Simulation summary

Lu5Si3 contact to Si(100), with Mo segregated at the interface / r²SCAN / interface energy per unit area 0.78 J m⁻²